Computed values

Calculations on Al(CH3)2Cl2* + RuCl(CO)3* -> Ru(CH3)Cl(CO)3* + Al(CH3)Cl2* on Al-terminated RuAl (100) with harmonic transition-state theory on r²SCAN+rVV10//rev-vdW-DF2 (remark: the same calculation in rev-vdW-DF2 missed its lab check on barriers) yield a log10 of the forward reaction rate per site in s⁻¹ at unit coverages and 200 °C of -9.2, a log10 of the forward reaction rate per site in s⁻¹ at unit coverages and 300 °C of -5.1, a log10 of the forward reaction rate per site in s⁻¹ at unit coverages and 400 °C of -2.3 and a log10 of the backward rate constant in site⁻¹ s⁻¹ at 300 °C and unit coverages of 1.4. Calculations on an In atom (neighbours O at 2.11, 2.13, 2.17, 2.22 and 2.24 Å; nearest metal Ga at 3.10 Å; 4.09 Å from the defect) at an O vacancy (charge +1; the missing O was bonded to 2 In and 2 Ga; nearest metals In at 1.8 Å, Ga at 2.0 Å, In at 2.3 Å, Ga at 2.8 Å and Ga at 3.4 Å) in amorphous indium-gallium oxide (2:1 In:Ga) with HSE06 on r²SCAN geometries (remark: not checked against measurements; a learned potential made the glass; it may ionize in a larger cell; this method's Ga and In couplings were 30 to 70% too small in two measured radicals; the isotropic part lacks core polarization; this form is never the stable one in HSE06) yield an isotropic hyperfine interaction with the indium-115 nucleus of 194 MHz, a principal value of A(¹¹⁵In) with the smallest magnitude of 191 MHz, a principal value of A(¹¹⁵In) with the second-largest magnitude of 192 MHz and a ¹¹⁵In hyperfine interaction along the principal axis of strongest coupling of 199 MHz. With transition-state theory on optB88-vdW//r²SCAN+rVV10, we obtain for the reaction OH* + HCOOH → O2CH* + H2O on amorphous HfO2 with 6.7×10¹⁴ OH/cm² (1.19 nm² cell, gas at 10 Pa) (remark: r2SCAN+rVV10 missed its lab check on sticking probabilities; an upper limit; no saddle was found; one patch of a glass that a learned potential made) a log₁₀ of the net reaction rate per surface site (s⁻¹) at 150 °C, side reactions ignored of 4.6, a log₁₀ of the net reaction rate per surface site (s⁻¹) at 250 °C, side reactions ignored of 4.5, a log₁₀ of the net reaction rate per surface site (s⁻¹) at 350 °C, side reactions ignored of 4.5 and a log₁₀ of the net reaction rate per surface site (s⁻¹) at 450 °C, side reactions ignored of 4.5. Calculations on Heusler LiRhGa2 with r²SCAN + spin-orbit coupling (remark: not checked against measurements) yield a ballistic-limit conductance per cross-sectional area, current crossing the (001) plane of 0.921 ×10¹⁵ S/m², a ballistic-limit conductance per cross-sectional area, current crossing the (110) plane of 0.884 ×10¹⁵ S/m², a ballistic-limit conductance per cross-sectional area, current crossing the (111) plane of 0.918 ×10¹⁵ S/m² and an orientation-averaged ballistic conductance per unit area of 0.907 ×10¹⁵ S/m². With ωB97X-D3(BJ), we obtain for gaseous WO2Me⁻ (singlet, anion of: methyldioxotungsten) a stockholder (Hirshfeld) charge on W of 0.23 e, a partial charge per O atom (Hirshfeld) of -0.48 e and a Hirshfeld charge on the CH₃ ligand of -0.27 e. With rev-vdW-DF2 with spin-orbit coupling, we obtain for a 5-layer stack of BN in Ab Ca Ab Bc Ca stacking (sites lettered from the bottom, anions in capitals) (remark: not checked against measurements) a vacuum-aligned CBM at M (top-side vacuum reference) of -1.598 eV, a layer 1 character of the conduction-band minimum (bottom layer = 1) of 1 %, a layer 2 character of the conduction-band minimum (bottom layer = 1) of 5 %, a layer 3 character of the conduction-band minimum (bottom layer = 1) of 20 %, a layer 4 character of the conduction-band minimum (bottom layer = 1) of 40 % and a layer 5 character of the conduction-band minimum (bottom layer = 1) of 34 %. With RPBE, we obtain for BH3 on an initially clean (100) surface of TiN (coverage 0.86 per nm², intact) (remark: the same calculation in r2SCAN+rVV10 missed its lab check; counts from the monomer, though the vapour can be largely dimers) an adsorption energy, defined as E(adsorbate/surface) − E(surface) − E(free adsorbate) of -1.81 eV. Calculations on the gas-phase dissociative electron attachment e⁻ + AlMeCl2 → AlCl2⁻ + CH3 with B2GP-PLYP-D3(BJ)//ωB97X-D3(BJ) (remark: not checked against measurements) yield a minimum energy thermochemically required for the reaction at 0 K of 1.25 eV.